| formula | symmetry | method | result |
|---|---|---|---|
| TiNb2Sb | P42/mmc | r2SCAN | compression modulus 161 GPa |
| MgNi2Fe3Sb(PO4)6 | P1, no. 1 | r2SCAN+U | Ni-projected spin moment magnitude from a calculation with spin-orbit coupling 1.74 μB; total spin magnetic moment with spin-orbit coupling 1.00 μB per formula unit |
| LiGeSbTe3 | P3m1, no. 156 | r2SCAN shifted to the HSE06 gap with spin–orbit coupling | static refractive index n(0) 5.11; high-frequency dielectric constant ε∞ 26.1; real part of the complex refractive index at 589 nm 6.15; long-wavelength birefringence 0.578; refractive-index anisotropy at 589 nm 1.628; E_onset (direct absorption, α = 1/μm) 0.78 eV |
| La2FeN3 | C2/c, no. 15 | r2SCAN | avg. spin mag. moment per Fe (own + induced) 3.97 μB |
| YMgNi10 | Pmmm, no. 47 | r2SCAN | mean net atomic charge of Y from Bader analysis 1.74 e; mean net atomic charge of Mg from Bader analysis 1.63 e; mean net atomic charge of Ni from Bader analysis -0.34 e |
| BiAs3Se6 | P21/m, no. 11 | r2SCAN+rVV10 | shear modulus G 12.2 GPa; E-modulus 32.1 GPa; Poisson ratio 0.32; crystallographic density Dx 5.86 g cm⁻³; B 26.2 GPa; AU 8.5 |
| Ba2ErCu3O7 | Pmmm | r2SCAN | C11 245 GPa; C12 130 GPa; C13 68.8 GPa; C22 276 GPa; C23 65.6 GPa; C33 159 GPa |
| GaH2(BH4) | C2/c, no. 15 | r2SCAN+rVV10 | effective mass of holes at an angle of 13° to [101] 1.1 m₀; effective mass of holes at an angle of 9° to [10−1] 1.8 m₀; hole eff. mass (b direction) 1.9 m₀ |